First-principles data

compound  space group  case  theory  calculated band gap [eV]
MgCo2AsP  Fmm2  Fmm2 order  HISS  0.00